| crystal | system | theory | remark | result |
|---|---|---|---|---|
| strontium substituted on the hafnium site at the 180° domain wall on (010) in ferroelectric Pca2_1 Hf0.5Zr0.5O2 | tetragonal pattern preserved, polar layers aligned, layered cation ordering alternating along c, charge state -2, defect at (0, 0, 0) in the nonpolar parent cell, one defect per 53 Å² of wall area, wall motion with O remaining inside its cation tetrahedron | HSE06 on r2SCAN+rVV10 geometries | not checked against measurements | barrier for the same area of wall without the defect 0.145 eV |
| OH-terminated wz-CoO(0001), 5.7 bridge-bonded OH per nm², a model for cobalt's native oxide | reaction [C2H3O2]* + Ru(tmm)(CO)3 → [C2H3O2]Ru(tmm)(CO)2* + CO (Ru(tmm)(CO)3 = tricarbonyl(trimethylenemethane)ruthenium) at a full inhibitor layer of acetic acid (bound by AcOH + OH* → C2H3O2* + H2O; 5.7 per nm²), less one molecule per cell,, A = 1.40 nm² per cell | HSE06-D3(BJ)//r2SCAN+rVV10 | not checked against measurements | reaction energy (from the separated reactants to the adsorbed products) 1.34 eV; reaction energy (from the separated reactants to the separated products) 1.65 eV |
| isolated Cu adatom on Cu(111) carrying one I atom per four surface atoms | - | transition-state theory on r2SCAN+rVV10 | not checked against measurements; the added element's arrangement is assumed | rate per path of hopping in the easiest direction (25 °C) 1.1e+10 s⁻¹; rate per path of hopping in the easiest direction (100 °C) 3.1e+10 s⁻¹; rate per path of hopping in the easiest direction (250 °C) 1.1e+11 s⁻¹ |
| the gas-phase reaction SiH3F → SiH3 + F | - | ωB97M-V//PBE0-D3(BJ) | - | bond dissociation enthalpy at 298 K 627.4 kJ/mol; Gibbs energy of reaction at 298 K and 1 bar 587 kJ/mol; Gibbs energy of reaction at 500 K and 1 bar 558 kJ/mol; Gibbs energy of reaction at 700 K and 1 bar 529 kJ/mol |
| wurtzite AlN with Zn on 25% of the cation sites and Zr on 25% of the cation sites | stress-free, one quasi-random Al24Zn12Zr12N48 cell, lowest unconstrained path found for polarization reversal in 48 formula units | PBEsol | not checked against measurements | switching barrier 56.0 meV per formula unit |
| surface-hydroxylated m-HfO2(-111) (2.3 OH_t and 2.3 OH_br per nm²) | surface Hf atom (bonded to 5 O, and to O of the adsorbate; 1.5 Å below the adsorbate-free surface's top heavy atom) beside intact adsorbed butanal, areal coverage of 0.76 per square nanometer | r2SCAN ΔSCF on r2SCAN+rVV10 geometries | its lab check passed, but had no case like this; its calibration, in a metal, may not carry over; a bond of the surface opens; less sure for a transition metal in a compound | core-level Hf 4f7/2 binding energy (from the vacuum level of the adsorbate-free surface, calibrated to one measured line) 21.19 eV |
| 4H-SiC(0001) with a full monolayer of hydrogen atop the surface silicon atoms | Si atom (in C3H9Si; bonded to 3 C, and to Si of the surface) of the adsorbed product of the step Si-H* + SiMe3(NMe2) → Si-SiMe3* + HNMe2, areal coverage of 1.02 per square nanometer | HSE06 ΔSCF on r2SCAN+rVV10 geometries | its lab check passed, but had no case like this; the product may have lower forms | core-level Si 2p3/2 binding energy (from the vacuum level of the adsorbate-free surface, calibrated to one measured line) 104.89 eV; core-level Si 2p3/2 binding-energy shift (relative to the substrate's own line) -0.75 eV |
| α-AlF3(11-20) | reaction Al* + 3 F* + pyridine(g) → Al vacancy + AlF3(py)(g) (py = pyridine) at a top Al atom (originally bonded to 5 F), surface area of 1.39 nm² per cell | RPBE//r2SCAN+rVV10 | not checked against measurements | overall reaction energy per atom removed 0.70 eV |